Calculated properties

Q: What does DFT-HSE06 give for Mg$_8$Hg$_4$Te$_7$SSe$_4$ (P3m1, No. 156)?
A: The calculated band-gap energy is 1.2 eV.